Simulation summary

## orthorhombic La4SeS3 (Cmmm)
r²SCAN+rVV10 results
450 nm reflectance: 20 %
550 nm reflectance: 23 %
633 nm reflectance: 62 %
650 nm reflectance: 66 %

## monoclinic CsAgZn2Cl6 (C2/c)
r²SCAN+rVV10 results
splitting of the top two valence bands: 0.00 eV

## orthorhombic Mn6Ga5Al (Cmmm)
DFT (r2SCAN) results
remark: metallic, and in good metals electrons carry most of the heat
bulk modulus divided by modulus of rigidity: 1.46
longitudinal sound velocity: 5.27 km/s
transverse speed of sound: 3.15 km/s
mean sound speed: 3.49 km/s
Debye temperature (Θ_D): 430 K
minimum lattice thermal conductivity κ_min: 1.1 W/m-K

## orthorhombic Mg5ZnAl2 (Cmcm)
DFT (r2SCAN) results
width of the hyperbolic frequency range: 0.00 eV
interband ε_2 averaged over 800–2500 nm: 86

## monoclinic BaSrAs4 (Pm)
r²SCAN+rVV10 results
incompressibility: 46 GPa

## tetragonal DyPt2Si2 (P4/nmm)
DFT (r2SCAN) results
bare intraband plasma frequency ħω_p: 5.09 eV
minimum Drude plasma frequency over polarization directions: 4.04 eV
energy of the lowest plasmon mode: 18.74 eV
Q_LSP (−ε′/ε″) at 633 nm: 0.22
solar absorptivity of the opaque material: 44 %
daylight transmission at 10 nm thickness: 40 %

## CuZnCl4 (P-1)
r²SCAN+rVV10 shifted to the HSE06 gap results
energy at which direct absorption first reaches 1 per micrometre: 3.09 eV
calculated absorption onset energy minus bandgap: 0.13 eV
energy at which direct absorption first reaches 10 per micrometre: 3.32 eV
589 nm absorption coefficient due to k-conserving transitions: 0.00 per μm
ideal solar cell efficiency for a 0.5 μm thick absorber with direct absorption only: 3.6 %

## orthorhombic K2Bi(IO3)5 (Aem2)
DFT (r2SCAN) results
avg. Bader charge (K): 0.89 e
avg. Bader charge (Bi): 2.14 e
avg. Bader charge (I): 2.69 e
avg. Bader charge (O): -1.16 e